First-principles data

| Crystal | Space group | Case | Method | Result |
|---|---|---|---|---|
| Bi2SbS2 | #12 | under biaxial strain of +4.5% in the (001) plane | HSE06 hybrid DFT | a-axis length 12.16 Å; b-axis length 4.365 Å; c-axis lattice parameter 12.66 Å; density ρ 6.625 g/cm³; mean nearest-neighbour (NN) spacing 2.614 Å; shortest Sb–neighbor distance in the first coordination shell 2.830 Å |
| pyrochlore La2Zr2O7 | - | (111) biaxial strain, ε∥ = +2.4%, ε⊥ = 0 | DFT (PBEsol) | me* 0.97 m₀ |
| CaBi2HfO6 | #187 | - | HSE06 hybrid DFT | formation energy -2.0 eV per atom |
| Se | #15 | at p = 2 GPa | rev-vdW-DF2 | maximum first-shell bond length around selenium 2.444 Å; dilatation ΔV/V -11.82 % |
| AgTeS2 | Pmn21 | -1% biaxial strain in the (010) plane | r2SCAN meta-GGA | computed VBM–CBM gap 0.0 eV |
| Cs2CdPbO4 | #10 | - | B3PW91 | computed VBM–CBM gap 2.5 eV |
| RbNa2Cu3P2 | #166 | - | PBEsol+D3 | directionally averaged hole effective mass (harmonic mean) 0.186 m₀ |
| FeGaAl | #107 | - | WC | formation energy -0.3 eV per atom |